We ran HSE06 on substitutional nitrogen (N_O) with additional hydrogen near the a-Al2O3/a-In3GaZn2O8 heterointerface (0.1 Å from interface 1 on the amorphous In3GaZn2O8 side) (remark: one site in one model; includes a wider rearrangement of the stack; its depth differs with its charge; the passivant doesn't stay bonded at the defect; an unsure charge correction; not checked against measurements) and found that its binding energy relative to interstitial H 5.3 Å into amorphous In3GaZn2O8, bound positive, Fermi level at the amorphous In3GaZn2O8 valence band edge is -1.12 eV.